DFT results

- trigonal In<sub>3</sub>BN<sub>3</sub>P in P3m1, +1% biaxial strain parallel to (11-20): r²SCAN out-of-plane strain normal to (11-20) -0.713 %
- ZrTiSe4 in P-1: r²SCAN E<sub>f</sub> -1.32 eV atom⁻¹
- rhombohedral ordered YTe<sub>0.5</sub>Se<sub>0.5</sub> in R3m, uniaxially strained by +1.5% along [11-20], zero transverse strain: r²SCAN mean density of states in a window of roughly ±0.2 eV centred on E<sub>F</sub> 0.182 states/eV per atom, E<sub>strained</sub> − E<sub>unstrained</sub> 2.124 meV/atom, σ (uniaxial, tension positive) 1.688 GPa
- orthorhombic Al<sub>2</sub>B<sub>3</sub>N<sub>5</sub> in Imm2, at 9 GPa: HSE06+BSE refractive index at λ = 589 nm from the Bethe–Salpeter equation 2.181